## C-type Y₂O₃, N–N complex (NO–NO), charge +1, spin 1/2, about C2 symmetry, nucleus: Y with 5 O at 2.23 to 2.30 Å and 1 N at 2.46 Å, 2.46 Å from the atom with the most spin, mean of 4 alike
HSE06 hybrid DFT results
integrated spin magnetization in the atom's Voronoi volume: 0.023 electrons
site-projected net spin of s character (PAW sphere): 0.004 electrons
site-projected net spin of p character (PAW sphere): 0.015 electrons
d-orbital spin population in the atom's PAW sphere: 0.016 electrons
f-orbital spin population in the atom's PAW sphere: 0.003 electrons

## MgZnO2 (Pmc21) with In on 6.25% of the Mg sites (1.3×10²¹ cm⁻³), ordered alloy, periodic array of neutral dopants, at the undoped r2SCAN lattice, no spin-orbit coupling
LAK on r2SCAN geometries results
remark: not checked against measurements
impurity scattering potential for electrons (rms matrix element times cell volume) at q = 0.74 Å⁻¹ and 1.26 eV from the conduction band edge: 190 eV Å³

## zinc-blende GaAs, Ga–Ga complex (GaAs–GaAs), charge +1, spin 1/2, about Cs symmetry, nucleus: Ga with 3 As at 2.45 to 2.54 Å and 1 Ga at 2.56 Å, 5.14 Å from the atom with the most spin
HSE06 hybrid DFT results
remark: the ground state is unsure; the isotropic part lacks core polarization
⁶⁹Ga principal hyperfine coupling constant (smallest in magnitude): -29.7 MHz
middle principal value of A(⁶⁹Ga) by magnitude: -30.0 MHz
largest-magnitude principal value of the ⁶⁹Ga hyperfine tensor: -38.1 MHz

## AlOs (space group Pm3̄m), vacancy-assisted Si migration, starting from Si_Os + V_Os, lowest-energy pair with Si moved to the Al site
r2SCAN meta-GGA results
remark: this method missed its lab check; an upper bound
activation energy for diffusion with a frozen-in vacancy concentration: 1.47 eV

## Si₄₀O₄₀N₁₈C₁₀H₁₄ model of amorphous SiOCN with 11 at.% hydrogen, reaction Si-C + HBr → Si-Br + H-C of one molecule with one Si-C bond, lowest identified by screening such bonds
r2SCAN on r2SCAN+rVV10 geometries results
remark: barely checked against measurements; the glass is a bond-switching model; probably about 0.2 eV too low, to judge by coupled cluster on molecules
ETS (vs. free gas + empty glass): 0.81 eV

## monoclinic HfO₂, Zr–Sn complex (ZrHf–SnHf), charge 0, atom: Sn with 7 O at 2.04 to 2.39 Å, part of the defect
HSE06 ΔSCF on r2SCAN geometries results
remark: such values missed their lab check, which had only other elements
Sn 3d binding energy minus that of tin substituting for hafnium in charge state 0: 0.00 eV

## gas-phase protonolysis CpRh(cod) + PH₃ → Rh(PH₂)(cod) + CpH, cod: 1,5-cyclooctadiene
PBE0-D3(BJ)//ωB97X-D3(BJ) results
remark: the same calculation in ωB97M-V missed its lab check on activation energies; the saddle lies below the separated products
enthalpic barrier at 298 K from infinitely separated reactants along the singlet reaction path: 90.0 kJ mol⁻¹

## Ge-I, P–Bi complex (PGe–BiGe), N↑ − N↓ equivalent to 1 μB at q = +1 and 0 μB at q = 0
HSE06 hybrid DFT results
remark: one charge is never the lowest (negative U); it has rearranged away from the named sites; one vibration describes it poorly; from an extrapolated curve; such barriers missed their lab check, and real ones can be far lower
classical barrier for electron capture at charge state +1 (configuration-coordinate diagram): 0.07 eV
ΔEb for e⁻ capture (Marcus), initial charge state +1: 0.00 eV
Marcus hole-capture barrier, q = 0: 0.06 eV

## amorphous SiO2 with 4.1 OH per nm², band of the bend of CH bonded to two C and Hf (the 5th highest in wavenumber of 6 such; 2 modes per cell) at the reacting site after the step O-H* + (O)2Hf(C5H5)(NMe2)* → (O)3Hf(C5H5)* + HNMe2 (earlier: HfCp(NMe2)3 binds at O-H and loses NMe2 as HNMe2, then the grafted group loses NMe2 as HNMe2 to another O-H), 1.5 nm² cell
rev-vdW-DF2 results
remark: not checked against measurements; one small patch, and a learned potential made the glass; the product may have lower forms
integrated IR absorption intensity per cell, polarised along the surface normal: 5.8 km/mol

## H-terminated Si(100)-(2×1), one H per dimer atom, etch step (*Si)SiCl3 + Cl(g) → *Si• + SiCl4(g) (Cl• breaking the last Si-Si back bond; once the site has reacted with 2 HCl), 1.18 nm² surface cell
transition-state theory on HSE06-D3(BJ)//r2SCAN+rVV10 results
remark: this method missed its lab check on barriers; a barrierless path may exist; its electronic state is in doubt; semilocal DFT tends to lower or remove radicals' barriers; the path was followed in a higher electronic state
log10 of the kinetic constant in s⁻¹ for the adsorbed molecule passing over the barrier at 25 °C: 4.2
log10 of the kinetic constant in s⁻¹ for the adsorbed molecule passing over the barrier at 250 °C: 7.6

## Pt (space group Fm3̄m), substitutional P on the Pt site at the (111) intrinsic stacking fault
PBEsol on r2SCAN geometries results
remark: not checked against measurements; a lower structure may be missing
segregation energy at the site closest to the fault plane (negative = bound): -0.169 eV

## amorphous In-Ga-O with In:Ga = 1:5, O atom (bonded to 3 Ga; 2.98 Å from the defect) at an O vacancy holding two H (charge +2; as one H on metal and a hydroxyl; the missing O was bonded to 1 In and 2 Ga; nearest metals Ga at 1.8 Å, Ga at 1.9 Å, In at 2.5 Å, Ga at 3.2 Å and Ga at 3.6 Å)
LAK on r2SCAN geometries results
remark: such values missed their lab check; a learned potential made the glass; the sign means little, as η is near 1
¹⁷O quadrupolar coupling constant C_Q: -4.66 MHz

## monoclinic ZrO2 (space group P21/c), Co on Zr's site, charge +2, spin 5/2, about C1 symmetry, nucleus: Co with 6 O at 1.73 to 2.18 Å, part of the defect and with the most spin
HSE06 hybrid DFT results
remark: not checked against measurements; a lower, rearranged state exists; the ground state is unsure
cobalt-59 electric quadrupole coupling constant eQV_zz/h: 145 MHz
asymmetry parameter of the electric-field-gradient (EFG) tensor: 0.51

## gaseous BClI2, name: chlorodiiodoborane
binary-encounter-Bethe (BEB) theory on G0W0 levels//ωB97X-D3(BJ) results
remark: not checked against measurements
electron energy E_max at peak ionization cross section: 58 eV

## ZrHfO₄ (space group Pc), Si–C complex (SiHf–CO), polar orthorhombic phase, Hf and Zr in alternate (001) planes, charge +2, on the O site with 2 Hf at 2.12 to 2.24 Å and 2 Zr at 2.15 to 2.26 Å, atom: C with 2 O at 1.45 to 1.50 Å, 1 Si at 1.87 Å and 2 Zr at 2.43 to 2.82 Å, part of the defect
r2SCAN meta-GGA results
net Bader charge on C in the ground state: -0.14 e

## interstitial O near the interface of amorphous HfO2 on amorphous In2O3, 3.1 Å into the amorphous HfO2 from interface 1, bonded to 3 Hf at charge 0, bonded to 3 Hf at charge -2
HSE06 hybrid DFT results
remark: one site in one model; its depth differs with its charge
M_tot (spin) for charge state -1: 1 μ_B
shortest bond length of the O atom, to Hf, charge state -1: 1.985 Å
IAO-based partial atomic charge on O at total charge -1: -0.75 e
largest local magnetic moment by Hirshfeld analysis, on O, charge state -1: 0.59 μ_B

## SiC (space group F4̄3m), Mg_Si at the C-core Lomer edge dislocation, Burgers vector 1/2⟨110⟩, line along ⟨110⟩, glide plane (001), core structure: 5/7 ring, one defect per 12.3 Å of line
r2SCAN meta-GGA results
remark: the crystal between the cell's cores is strongly sheared
nearest-neighbour distance of Mg in the bulk, charge state -1: 2.06 Å
net charge on the magnesium atom from Löwdin population analysis, for the bulk defect with total charge -1: 1.55 e
Hirshfeld magnetic moment of Mg in the bulk in charge state -1: 0.06 μ_B

## clean (111) surface of rhodium, band of the bend of CH bonded to two C and Co (mixed with the C-C stretch of CH bonded to two C and Co; the 4th highest in wavenumber of 6 such; 2 modes per cell) at the reacting site after the step CoCp(CO)2 → Co(C5H5)(CO)* + CO*, cell area 1.0 nm²
DFT (PBEsol) results
remark: not checked against measurements; the product may have lower forms
integrated IR absorption intensity per cell, polarised along the surface normal: 0.6 km/mol

## InAlP₂ in the P-4m2 structure with 6.25% substitution of Al by Be (6.8×10²⁰ cm⁻³), atomically ordered alloy, neutral dopants on a regular lattice, r2SCAN cell of the dopant-free crystal, SOC off
r2SCAN meta-GGA results
remark: the same calculation in HSE06 missed its lab check
computed Eg(doped) − Eg(undoped), taken between host-like band edges: -0.010 eV

## amorphous In-Zn oxide (In:Zn = 1:2), O atom (neighbours Zn at 2.00 Å (which has 4 O), In at 2.12 Å (5 O), In at 2.17 Å (5 O), In at 2.42 Å (6 O); 2.68 Å from the defect) at an O vacancy (charge +2; the missing O was bonded to 2 In and 2 Zn; nearest metals Zn at 2.2 Å, Zn at 2.7 Å, In at 2.8 Å, In at 3.0 Å and Zn at 3.1 Å), 1 eV broadening, energy scale calibrated to ZnO's measured peak
r2SCAN with a full core hole results
remark: not checked against measurements; a learned potential made the glass
peak absorption cross section at the oxygen K edge (1st peak out of 3): 0.96 Mb
maximum cross-section σ_max of O K-edge absorption peak 2 of 3: 0.66 Mb
absolute height of the 3rd of 3 oxygen K-edge absorption peaks: 0.71 Mb

## Sn-substituted GaAs (F-43m, 1.56% Sn occupancy on the As site, 3.4×10²⁰ cm⁻³), neutral dopants on a regular lattice, r2SCAN cell of the dopant-free crystal, SOC off
TASK on r2SCAN geometries results
remark: not checked against measurements; its carriers are neither clearly free nor bound
L-valley offset from the conduction band edge in the undoped material: 0.338 eV
L-valley energy shift with respect to the CB edge due to doping: -0.008 eV

## amorphous Ga-Zn-O with Ga:Zn = 2:1, O atom (neighbours Ga at 1.81 Å (which has 4 O), Zn at 1.94 Å (4 O), Zn at 1.96 Å (3 O); 2.27 Å from the defect) at an O vacancy (charge +1; the missing O was bonded to 2 Ga and 2 Zn; nearest metals Zn at 1.8 Å, Zn at 1.8 Å, Ga at 2.1 Å, Ga at 2.4 Å and Ga at 3.5 Å)
LAK on r2SCAN geometries results
remark: a learned potential made the glass; this form is never the stable one in HSE06
spin-up minus spin-down s-electron count in the atomic PAW sphere: 0.009 electrons
spin-up minus spin-down p occupancy of the atom's PAW sphere: 0.050 electrons

## corundum (Al₂O₃), F–C complex (FO–CAl), charge +1, spin 1/2, about C1 symmetry, nucleus: O with 1 C at 1.39 Å and 3 Al at 1.97 to 2.16 Å, 1.39 Å from the atom with the most spin
HSE06 hybrid DFT results
site-projected net spin of p character (PAW sphere): 0.042 electrons

## the aqueous cleavage of the Al-N bond of Al(OH)2(H2O)-NHAl(OH)2(H2O) (a cluster model of AlN) by HCl, 3 further explicit waters, etchant at 1 mol/L, its parts already together, an alternative to the lowest path found, a path on which the metal first binds the new group
r2SCAN-D4/SMD//B3LYP-D4 results
remark: this method missed its lab check; the metal has fewer neighbors than in many solids, so may react far more easily than its film; the metal may hold too few waters; ωB97M-V's barriers on metals are below measured ones; forms with a further bridge, which can be much lower, were left out
Gibbs free energy of activation ΔG‡ at 25 °C for the greatest climb from the reactants or any previously reached minimum: 60.9 kJ mol⁻¹